Simulation summary

We ran SCAN0 on Mg2STe (space group Pmc21) and found that its calculated smallest direct gap is 4.093 eV.
When OSb₂Ti₆ (space group #12) is calculated with SevenNet-0 (machine-learned potential), the energy of formation is -0.84 eV per atom.
When the Mn-Ni compound Mn₅Ni (space group #189) is calculated with RPA@r2SCAN, the energy of formation is 0.00 eV per atom.
When AlFe₂GaRh₂Ti₂ (space group #115) is calculated with PET-OMat-S+D3(BJ) (machine-learned potential), the bulk modulus is 206 GPa.
When barium neodymium ruthenium oxide (Ba₂NdRuO₆) (space group #225) is calculated with SOGGA11 (remark: doubtful), the energy of formation is -1.98 eV per atom.
We ran hybrid DFT (HSE06) on GaGeKO₄ (space group #82) and found that its mean electron mass is 0.43 electron masses.
We ran SevenNet-l3i5+D3(BJ) (machine-learned potential) on strontium aluminum niobate (space group #123) and found that its elastic constant C44 is 98.52 GPa, its Poisson's ratio (Hill average) is 0.252, its longitudinal speed of sound in a polycrystal is 7.543 km/s, its transverse speed of sound in a polycrystal is 4.342 km/s and its elastic Debye temperature is 622.6 K.
When Cu₄GeMg₂S₈Si (space group #38) is calculated with DFT (r2SCAN), the volume is 18.9 Å³ per atom.